Computed values

the reaction Ru(acac)2(CO)2* → Ru(CH3C(O)CHC(CH2)O)(acac)(CO)2* + H* on Ru(0001) precovered with 5.0 O per nm², 1.59 nm² cell, acac: acetylacetonate
functional: harmonic transition-state theory on rev-vdW-DF2
remark: this method missed its lab check on clean surfaces' barriers; any barrier to entering the layer is left out; may be too fast, as any rise to the separated fragments isn't counted
log10(sr) at 300 °C, with sr the reactive sticking coefficient without blocking by the layer: 0.0

the reaction RhCl3* → RhCl2* + Cl* on Si-terminated MnP-type RhSi(011) (axes b < a < c) precovered with 8.2 I per nm², 1.58 nm² cell
functional: harmonic transition-state theory on rev-vdW-DF2
remark: this method missed its lab check on clean surfaces' barriers; the saddle has no imaginary mode on a rigid slab; may be too fast, as any rise to the separated fragments isn't counted
log10(sr) at 300 °C, with sr the reactive sticking coefficient without blocking by the layer: 0.0

reaction Ir(EtCp)(CO)2* → Ir(CO)2* + (EtCp)* on Ir(111) precovered with 1.9 (EtCp) per nm², 1.61 nm² cell
functional: harmonic transition-state theory on RPBE//rev-vdW-DF2
remark: the barrier may be too high, as the path starts above the reactants' lowest state; may be too fast, as any rise to the separated fragments isn't counted
log10(sr) at 300 °C, with sr the reactive sticking coefficient without blocking by the layer: -15.8

reaction N2H4* → 2 NH2* on Rh(111) precovered with 1.9 (MeCp) per nm², 1.57 nm² cell
functional: harmonic transition-state theory on optB88-vdW//rev-vdW-DF2
remark: the same calculation in rev-vdW-DF2 missed its lab check on clean surfaces' barriers; any barrier to entering the layer is left out
log10(sr) at 300 °C, with sr the reactive sticking coefficient without blocking by the layer: 0.0

surface reaction HCOOH(ads) → HCO(ads) + OH(ads) on C6H6-covered Mo(110) (1.7 C6H6 per nm²), 1.75 nm² cell
functional: harmonic transition-state theory on r2SCAN+rVV10//rev-vdW-DF2
remark: the same calculation in rev-vdW-DF2 missed its lab check on clean surfaces' barriers; any barrier to entering the layer is left out
log10(sr) at 300 °C, with sr the reactive sticking coefficient without blocking by the layer: 0.0

Co(CO)3(NO)* → Co(CO)2(NO)* + CO* on CO-precovered (3.4 nm⁻²) Co/Si-terminated CoSi(100), 1.17 nm² cell
functional: harmonic transition-state theory on optB88-vdW//rev-vdW-DF2
remark: the same calculation in rev-vdW-DF2 missed its lab check on clean surfaces' barriers; no saddle, as the path falls straight to the products; may be too fast, as any rise to the separated fragments isn't counted; further bonds break past the saddle
log10(sr) at 300 °C, with sr the reactive sticking coefficient without blocking by the layer: 0.0

dissociation of adsorbed TiI4 into adsorbed TiI3 and I on the Ti-covered, Al-terminated Al3Ti(110) surface (17.9 Ti nm⁻²), 1.4 nm² cell
functional: harmonic transition-state theory on rev-vdW-DF2
remark: this method missed its lab check on clean surfaces' barriers; the program warned about an electronic state; may be too fast, as any rise to the separated fragments isn't counted
reactive sticking coefficient at 300 °C (log10): 0.0

reaction Ni(CH2CHCH2)(Cp)* → Ni(CH2CHCH)(Cp)* + H* on Ni-terminated δ-Ni2Si(100) (axes b < a < c) precovered with 3.8 Cl per nm², 1.05 nm² cell
functional: harmonic transition-state theory on optB88-vdW//rev-vdW-DF2
remark: the same calculation in rev-vdW-DF2 missed its lab check on clean surfaces' barriers; the barrier may be too high, as the path starts above the reactants' lowest state; the layer rearranges into a higher form than its reference, and a lower one may exist; may be too fast, as any rise to the separated fragments isn't counted
log10(sr) at 300 °C, with sr the reactive sticking coefficient without blocking by the layer: 0.0

SiH2Cl2* → SiHCl2* + H* on W-precovered, Si-terminated tetragonal WSi2(112) (18.5 W/nm²), 1.24 nm² cell
functional: harmonic transition-state theory on optB88-vdW//rev-vdW-DF2
remark: the same calculation in rev-vdW-DF2 missed its lab check on clean surfaces' barriers; the layer is metastable; only an estimate, as no saddle converged; may be too fast, as any rise to the separated fragments isn't counted; a reactant or product has no intact minimum; further bonds break past the saddle
reactive sticking coefficient at 300 °C (log10): 0.0

reaction Cu(P(CH3)3)(acac)* → Cu(P(CH3)3)* + acac* on Al-terminated θ-CuAl2(001) precovered with 8.2 O per nm², 1.83 nm² cell, acac: acetylacetonate
functional: harmonic transition-state theory on rev-vdW-DF2
remark: this method missed its lab check on clean surfaces' barriers; the layer has a lower arrangement that the search missed; the saddle has no imaginary mode on a rigid slab; the surface itself rearranges; counts from the reactant's rearranged layer; the search may have missed a lower arrangement of the layer; any barrier to entering the layer is left out; the saddle is mainly another motion than the bond's breaking
log10(sr) at 300 °C, with sr the reactive sticking coefficient without blocking by the layer: 0.0

reaction H2* → 2 H* on Al/Rh-terminated RhAl(110) precovered with 6.9 Cl per nm², 1.01 nm² cell
functional: harmonic transition-state theory on RPBE//rev-vdW-DF2
remark: any barrier to entering the layer is left out
log10(sr) at 300 °C, with sr the reactive sticking coefficient without blocking by the layer: -1.3

surface reaction AlH(CH3)2(a) → AlH(CH3)(a) + CH3(a) on Al-terminated RuAl(100) with F preadsorbed at 13.0 atoms nm⁻², 1.07 nm² cell
functional: harmonic transition-state theory on optB88-vdW//rev-vdW-DF2
remark: the same calculation in rev-vdW-DF2 missed its lab check on clean surfaces' barriers; the barrier may be too high, as the path starts above the reactants' lowest state; the saddle has no imaginary mode on a rigid slab; the surface itself rearranges; the layer rearranges into a higher form than its reference, and a lower one may exist; any barrier to entering the layer is left out; the saddle is mainly another motion than the bond's breaking
log10(sr) at 300 °C, with sr the reactive sticking coefficient without blocking by the layer: -3.1

reaction Co(tmeda)Cl2* → CoCl2* + tmeda* on Si-terminated CoSi2(111) precovered with 5.4 CH3 per nm², 1.49 nm² cell, tmeda: tetramethylethylenediamine
functional: harmonic transition-state theory on r2SCAN+rVV10//rev-vdW-DF2
remark: the same calculation in rev-vdW-DF2 missed its lab check on clean surfaces' barriers; the surface itself rearranges; any barrier to entering the layer is left out; DFT didn't follow the whole path; may be too fast, as any rise to the separated fragments isn't counted
log10(sr) at 300 °C, with sr the reactive sticking coefficient without blocking by the layer: 0.0

elementary step *SiH3CH3 → *SiH2CH3 + *H on Si-terminated C54-TiSi2(111) in the presence of 10.3 preadsorbed CH3 per nm², 1.36 nm² cell
functional: harmonic transition-state theory on rev-vdW-DF2
remark: this method missed its lab check on clean surfaces' barriers; the layer has a lower arrangement that the search missed; the barrier may be too high, as the path starts above the reactants' lowest state; the surface itself rearranges; counts from the reactant's rearranged layer; may include a further rebuilding of the surface
log10(sr) at 300 °C, with sr the reactive sticking coefficient without blocking by the layer: -22.0

SiH3CH3* → SiH2CH3* + H* reaction on dmap-precovered (1.9 dmap/nm²) NiSi(111) with Ni/Si termination, 1.54 nm² cell, dmap: 1-dimethylamino-2-propoxide
functional: harmonic transition-state theory on RPBE//rev-vdW-DF2
remark: the layer has a lower arrangement that the search missed; the saddle has no imaginary mode on a rigid slab; the barrier may be too low, as DFT didn't follow the whole path; any barrier to entering the layer is left out
log10(sr) at 300 °C, with sr the reactive sticking coefficient without blocking by the layer: -8.6

the reaction AlI3* → AlI2* + I* on Al/Ni-terminated NiAl(110) precovered with 1.2 iPr-dad per nm², 1.64 nm² cell, iPr-dad: 1,4-diisopropyl-1,4-diazabutadiene
functional: harmonic transition-state theory on optB88-vdW//rev-vdW-DF2
remark: the same calculation in rev-vdW-DF2 missed its lab check on clean surfaces' barriers; an earlier saddle may be higher; may be too fast, as any rise to the separated fragments isn't counted
log10(sr) at 300 °C, with sr the reactive sticking coefficient without blocking by the layer: 0.0